Within RPBE, Si diffusion along the fcc Ir Σ3[1-10](112) STGB (remark: the same calculation in r2SCAN missed its lab check; may depend on the cell's width) is found to have an E_m^[11-1] (Si interstitial/interstitialcy) of 2.95 eV.
Cr on Ti's site in anatase TiO2 (I41/amd) (net spin 1 μB at charge +1 and 2 μB at charge 0) was studied in HSE06 hybrid DFT, where its (0/+) donor level above the valence band equals 1.23 eV and its donor ionization energy (0/+) equals 2.45 eV.
missing O atom near the interface of a HfO2 film on GaAs(110) (0.0 Å into the GaAs from interface 1, the upper (110) face of GaAs against HfO2, at a site bonded to 1 Ga + 1 Hf) was studied in HSE06 hybrid DFT (remark: one site in one model; one charge is only metastable; this method missed its lab check), where its trap energy E_T − E_V for the +2/0 transition, with respect to the GaAs valence band equals -0.05 eV, its E_CBM(GaAs) − ε(+2/0) equals 1.29 eV, its (+2/0) charge transition level above the VBM of amorphous HfO2 equals 3.45 eV, its energy from the +2/0 transition level up to the amorphous HfO2 CBM equals 2.11 eV, its trap energy E_T − E_V for the +1/0 transition, with respect to the GaAs valence band equals -0.13 eV and its E_CBM(GaAs) − ε(+1/0) equals 1.38 eV.
Within DFT (PBEsol), a Cu adatom on Pt(100) (remark: the same calculation in r2SCAN+rVV10 missed its lab check on metal adatoms) is found to have an E_ads (vs. isolated atom, negative = bound) of -4.302 eV.
near-interfacial V_O defect with one H atom added, a-La2O3 on a-SiO2 (1.6 Å into the amorphous SiO2 from interface 1) was studied in HSE06 hybrid DFT (remark: one site in one model; this method missed its lab check), where its isotropic 29Si hyperfine parameter at the most spin-polarized atom in charge state 0 equals -924.2 MHz.
A neutral Zn atom on Ga's site in H-covered (000-1) surface of GaN (H on three top atoms in four, 1.05 nm² cell) was studied in RPBE//r2SCAN+rVV10 (remark: r2SCAN+rVV10 missed its lab check; may include the trapping of the dopant's carrier; the polar slab has an unscreened field), where its segregation energy from the sixth atomic layer to the second atomic layer, negative if favourable equals -0.27 eV and its E_seg(6→4), negative = favourable equals 0.03 eV.
The reaction 1/2 N2(g) → N(surface) on initially clean Rh(111) after adsorption of 5.4 N atoms per nm² (0.75 nm² cell) was studied in RPBE//r2SCAN+rVV10 (remark: r2SCAN+rVV10 missed its lab check; r2SCAN+rVV10's magnetism here may be an artefact), where its ΔE_r averaged over coverage from 0 to this value equals 0.10 eV and its mean differential reaction energy over the coverage step from 4.0 per nm² to this coverage equals 0.23 eV.
Within HSE06 on r2SCAN geometries, an O atom (bonded to 2 In, 1 Ga and 1 Zn; 3.41 Å from the defect) at interstitial H (charge -1; as a hydroxyl; nearest metals Zn at 2.4 Å, Zn at 2.5 Å, Zn at 2.6 Å, Zn at 2.7 Å and In at 2.8 Å) in a-InGaZnO (In:Ga:Zn = 1:1:2) (remark: such values missed their lab check; a learned potential made the glass; it may ionize in a larger cell; metals trap two of the electrons, and in HSE06 such forms are almost never as stable as charge +1) is found to have a ¹⁷O NMR quadrupolar coupling parameter C_Q of 3.72 MHz.
The recoil ejection of H from the surface of Si(111) surface capped with one H per outermost atom and then modified by adding HCl at an areal density of 1.7 nm⁻² (kick along the outward normal to the H atom, which has 1 H-Si bond to the surface and is outermost, 1.15 nm² cell at 0 K, one trajectory after a recoil of 4.131 eV) was studied in r2SCAN molecular dynamics, where its m(H) within the atomic spheres at t = 1.98 fs equals 0.00 Bohr magnetons, its m(H) within the atomic spheres at t = 4.34 fs equals 0.00 Bohr magnetons, its m(H) within the atomic spheres at t = 7.51 fs equals 0.28 Bohr magnetons, its m(H) within the atomic spheres at t = 11.71 fs equals 0.34 Bohr magnetons and its m(H) within the atomic spheres at t = 18.8 fs equals 0.37 Bohr magnetons.
A Ga atom (with a share of the trapped electrons; neighbours O at 1.80 and 1.90 Å; H at 2.14 Å; nearest metal Zn at 2.35 Å; 1.85 Å from the defect) at an O vacancy holding one H (charge -1; as H on metal; the missing O was bonded to 2 Ga and 1 Zn; nearest metals Ga at 1.8 Å, Ga at 1.8 Å, Zn at 2.4 Å, Zn at 3.0 Å and Zn at 3.3 Å) in amorphous Ga-Zn-O with Ga:Zn = 1:1 was studied in LAK on r2SCAN geometries (remark: such values missed their lab check; a learned potential made the glass; metals trap two of the electrons; the sign means little, as η is near 1), where its ⁷¹Ga quadrupole coupling C_Q (eQV_zz/h) equals -51.8 MHz and its EFG tensor asymmetry equals 0.95.
Within rev-vdW-DF2, the reaction EtCpH* → (EtCp)* + H* on Si-terminated NiSi2(111) precovered with 13.0 Si per nm² (1.15 nm² cell, EtCpH: 1-ethylcyclopentadiene) (remark: this method missed its lab check on clean surfaces' barriers; the surface itself rearranges; the layer rearranges into a higher form than its reference, and a lower one may exist; the barrier may be too high, as the path starts above the reactants' lowest state) is found to have an E_a of the reverse step, with the products adsorbed apart as the reference of 1.15 eV.
Within r2SCAN+rVV10, the ligand transfer Cl* + Sn(acac)2 → acac* + SnCl(acac), which hands acac to a top Zn atom (originally bonded to 4 Cl) on δ-ZnCl2(100) surface (1.82 nm² cell) (remark: not checked against measurements) is found to have an initial-state adsorption energy E_ads (negative values indicate binding) of -0.65 eV, an energy of reaction from the isolated reactants to the adsorbed products, without desorption of 0.43 eV and an energy change of reaction at infinite separation of reactants and products, using the lowest-energy form of the surface found of -0.11 eV.
Within r2SCAN with HSE06 band edges, interstitial Si in Al7BN8 (Cm) (an ordered alloy) (remark: a lower state may be missing; the guest may have taken a host atom's site; an unsure finite-size correction; the host's gap may be too narrow) is found to have a (2+/4+) transition level above the valence band of 2.08 eV and a (2+/4+) transition level below the conduction band of 3.00 eV.
the reaction Al(C2H5)3* → Al(C2H5)2* + C2H5* on Al/Sc-terminated Al3Sc(111) precovered with 2.5 Me-amd per nm² (2.03 nm² cell, Me-amd: N,N'-dimethylacetamidinate) was studied in harmonic transition-state theory on rev-vdW-DF2 (remark: this method missed its lab check on clean surfaces' barriers; the layer rearranges into a higher form than its reference, and a lower one may exist; may be too fast, as any rise to the separated fragments isn't counted), where its log₁₀ of the forward rate constant k_f (s⁻¹) at 200 °C equals 5.0, its log₁₀ of the forward rate constant k_f (s⁻¹) at 300 °C equals 6.4, its log₁₀ of the forward rate constant k_f (s⁻¹) at 400 °C equals 7.4 and its log10(reaction probability per collision from the gas) at 300 °C, site blocking by the layer ignored equals -7.0.
Within optB88-vdW//rev-vdW-DF2, dissociation of adsorbed Ti(CH3)Cl3 into adsorbed TiCl3 and CH3 on the Si-terminated (111) surface of C54 TiSi2 carrying 17.6 Ti atoms per nm² (1.36 nm² cell) (remark: the same calculation in rev-vdW-DF2 missed its lab check on clean surfaces' barriers; the clean surface's value is doubtful) is found to have a transition-state energy relative to that on the clean surface, both referenced to the gas phase of -3.85 eV.
A pair made of a P substitutional on Te and a Te vacancy in CdTe (cadmium telluride) (charge +1, atom: Te with 4 Cd at 2.76 to 2.88 Å, 4.7 Å from the defect) was studied in r2SCAN meta-GGA, where its ground-state Bader charge of Te equals -0.59 e and its Bader charge difference Δq of Te (defective minus pristine crystal) equals 0.01 e.
Within HSE06 on r2SCAN geometries, a Ga atom (bonded to 5 O; 3.50 Å from the defect) at interstitial H (charge -1; as H on metal; nearest metals Ga at 1.6 Å, In at 2.0 Å, In at 3.3 Å, Ga at 3.4 Å and Ga at 3.5 Å) in amorphous In-Ga-O with In:Ga = 1:5 (remark: such values missed their lab check; a learned potential made the glass; usually not the lowest form at this charge) is found to have a ⁷¹Ga quadrupole coupling C_Q (eQV_zz/h) of -11.3 MHz.
a shorted capacitor of polar (Pca21) Hf0.5Zr0.5O2 (111) between Ir(111) electrodes (6 cation planes thick, ordered alloy, fcc Ir strained to fit the film, abrupt single-domain model, polarization counted from cubic fluorite, polarized from bottom to top, with one O vacancy just above cation plane 5 from the bottom (by its place in the cubic fluorite), on a site that is threefold in the bulk, one per 45 Å², neutral cell) was studied in PBEsol with a finer k-mesh on r2SCAN+rVV10 geometries (remark: not checked against measurements; the vacancy moved to another sort of site, and these values are for that one), where its E_f(vacancy) (vs. O2 at 0 K, uncorrected) equals 3.10 eV.
Within RPBE//rev-vdW-DF2, the elementary step CoH(PF3)4* → CoH(PF3)3* + PF3* on CoSi2(110) with mixed Co/Si termination (remark: this method puts whole depositions too far uphill) is found to have an energy of reaction with all species adsorbed separately of -1.46 eV.
[Bi(SO4)(OH)(H2O)5]⁰(aq) (distorted pentagonal bipyramidal, singlet, ligand bound by 1 sulfuryl O; ligand, in any protonation state: sulfate) was studied in ωB97M-V/SMD//B3LYP-D4 with no outer waters, where its E(HOMO) equals -9.977 eV, its ε_LUMO (orbital may be diffuse) equals 0.615 eV, its solvation energy from a continuum solvent model equals -323.9 kJ mol⁻¹ and its total dipole moment equals 25.10 D.
Within rev-vdW-DF2, CH2C(ads) → CHC(ads) + H(ads) on Al-terminated NiAl(100) is found to have a stretched C-H bond length in the TS geometry (bond breaking) of 1.84 Å, a transition-state imaginary-mode wavenumber with immobile slab atoms, sign dropped of 649 cm-1, a net atomic Bader charges summed over the adsorbate in the transition state of -2.65 e and a ZPE correction to E_a,fwd of -0.14 eV.
the wet-chemical oxidation of the Si-H bond of SiF3-H by H2O2 with added NH3 in aqueous solution (3 further explicit waters, etchant at 1 mol/L, its parts already together, multistep oxidation) was studied in r2SCAN-D4/SMD//B3LYP-D4 (remark: this method missed its lab check; the change with temperature is unreliable), where its log10 of the reaction rate per bond in 1/s from the Eyring equation at 80 °C with the preassociated etchant complex at 1 M equals 7.0.
A pair made of a Fe substitutional on Ga and a Zn substitutional on Ga in GaN (gallium nitride) (charge 0, spin 2, about C1 symmetry, nucleus: Ga with 4 N at 1.94 to 1.96 Å, 3.2 Å from the atom with the most spin) was studied in DD-PBE0 on HSE06 geometries, where its ⁶⁹Ga quadrupolar coupling constant C_Q equals 8.85 MHz and its spin density integrated over the atom's Voronoi cell equals 0.016 electrons.
Within HSE06 hybrid DFT, H interstitial in amorphous InGaZnO4 (mean over 10 sites with 1 In + 2 Zn around the hydroxyl's O, Fermi level at the conduction band minimum, against ½H2) (remark: a learned potential made the glass; not checked against measurements) is found to have a defect formation energy, q = +1 of -0.61 eV.